Computed values

Q: What does r2SCAN+D3(BJ) give for ZnSiN2 (zinc silicon nitride) (No. 160) (at a pressure of 5 GPa)?
A: The V/N is 10 Å^3/atom.